Simulation summary

Zr6NiGa2 in P-62m, at 2 GPa | r2SCAN | a 7.778 Å | cell length c 3.366 Å | crystal density 7.019 g/cm^3 | mean NN distance 2.764 Å | shortest Zr nearest-neighbour distance 2.591 Å | maximum first-shell bond length around zirconium 3.366 Å
tetragonal AgInCl4 in I-4, #82, at a pressure of 6 GPa | r2SCAN | a 5.309 Å | cell length c 9.732 Å | crystal density 4.413 g/cm^3 | mean NN distance 2.386 Å | shortest In nearest-neighbour distance 2.364 Å | maximum first-shell bond length around indium 2.364 Å